Q: What does DFT (LDA) give for indium antimonide?
A: The length of lattice vector a is 6.461 Å, the calculated density is 5.826 g/cm^3, the mean distance to the closest neighbouring atom is 2.798 Å and the minimum atomic pair distance r_min is 2.798 Å.
Experiment gives it a = 6.47 Å (zinc blende, principal phase of zone-levelled In-Sb-Te ingot, X-ray diffraction) and a density of 5.78 g/cm³ (cubic).